DFT results

La5AgTe4 (space group Immm) by r2SCAN+rVV10 -> nearest neighbours (Ag–La) 3.12 Å, nearest neighbours (La–Te) 3.19 Å
orthorhombic Ni6SiB2 (space group No. 71) by r2SCAN -> nearest neighbours (B–B) 1.83 Å, nearest neighbours (Ni–B) 2.01 Å, nearest neighbours (Ni–Si) 2.25 Å
triclinic C14H10F2O4S2 (space group No. 2) by r2SCAN+rVV10 -> nearest neighbours (C–H) 1.08 Å, nearest neighbours (C–F) 1.33 Å, nearest neighbours (C–C) 1.36 Å, nearest neighbours (C–O) 1.40 Å, nearest neighbours (C–S) 1.72 Å
tetragonal Fe5Co4 (space group No. 139) by r2SCAN -> nearest neighbours (Fe–Co) 2.44 Å